First-principles data

## trigonal ZrMo<sub>2</sub>O<sub>8</sub> (space group P-3m1, trigonal), +2% uniaxial strain along [1-100]
rev-vdW-DF2 results
remark: doubtful
hole mass (harmonic mean over directions): 2.885 m_e

## C26H8I2F14N2O4 (space group P-1)
optB88-vdW results
remark: doubtful
hole mass (harmonic mean over directions): 4.821 m_e

## Al4PAsBiSb (space group Pm)
mBJ results
hole mass (harmonic mean over directions): 0.216 m_e

## MgCd3Se3Te (space group Amm2)
DFT (r2SCAN) results
hole mass (harmonic mean over directions): 0.290 m_e
shear modulus (Hill average): 15.30 GPa
Young's modulus (Hill average): 41.47 GPa
Poisson's ratio (Hill average): 0.355
longitudinal speed of sound in a polycrystal: 3.668 km/s

## C4H8N2O3 (space group P21), at 1 GPa
r2SCAN+D3(BJ) results
hole mass (harmonic mean over directions): 2.270 m_e

## monoclinic La<sub>2</sub>Si<sub>2</sub>O<sub>7</sub> (space group C2/m, monoclinic)
DFT (r2SCAN) results
remark: doubtful
hole mass (harmonic mean over directions): 2.309 m_e

## brownmillerite-type Sr<sub>2</sub>In<sub>2</sub>O<sub>5</sub>, -1% uniaxial strain along [010]
DFT (r2SCAN) results
remark: doubtful
hole mass (harmonic mean over directions): 0.733 m_e

## KScS2 (space group C2), on the lattice of KAlS2
DFT (r2SCAN) results
remark: doubtful
hole mass (harmonic mean over directions): 1.928 m_e

## Pb3Zn4S7 (space group Cm)
DFT (r2SCAN) results
hole mass (harmonic mean over directions): 1.154 m_e

## AlNF (space group C2/m)
TASK results
hole mass (harmonic mean over directions): 0.364 m_e

## orthorhombic ZnInGaSnN<sub>4</sub> (space group Aem2, orthorhombic), Cm order with 100% unlike pairs
AM05 results
hole mass (harmonic mean over directions): 0.148 m_e

## rhombohedral CdIn<sub>2</sub>SiO<sub>6</sub> (space group R3, rhombohedral), +3% uniaxial strain along [0001]
DFT (r2SCAN) results
remark: doubtful
hole mass (harmonic mean over directions): 2.375 m_e

## Mg2CdZnS4 (space group P3m1), +1.2% biaxial strain in the (0001) plane
DFT (LDA) results
hole mass (harmonic mean over directions): 0.595 m_e

## Hg3PI3 (space group Pm)
TASK results
hole mass (harmonic mean over directions): 0.265 m_e

## monoclinic CsKLiSb (space group P2<sub>1</sub>/m, monoclinic)
mBEEF results
hole mass (harmonic mean over directions): 1.980 m_e

## rhombohedral ordered Zr<sub>0.5</sub>Ti<sub>0.5</sub>PdSi (space group R3m, rhombohedral)
AM05 results
hole mass (harmonic mean over directions): 0.760 m_e